Simulation summary

formula, symmetry, theory, remark, highest Γ-point phonon frequency [cm⁻¹]
Mg3BaSe4, #194, MACE-MPA-0 (machine-learned potential), without LO-TO splitting, 291